Calculated properties

compound & symmetry & case & method & remark & oxygen-17 hyperfine interaction tensor eigenvalue closest to zero [MHz] & ¹⁷O A-tensor eigenvalue of intermediate magnitude [MHz] & ¹⁷O principal hyperfine coupling constant (largest in magnitude) [MHz] & core-polarization contribution to the ¹⁷O isotropic hyperfine coupling constant [MHz] \\
\hline
quartz (SiO2) & P3_221, No. 154 & arsenic-on-silicon substitution, charge 0, spin 1/2, about C2 symmetry, nucleus: O with 2 Si at 1.61 to 1.62 Å, 4.17 Å from the atom with the most spin, mean of 2 alike & HSE06 & this charge is never the stable one & -0.80 & -0.87 & -8.82 & 2.06 \\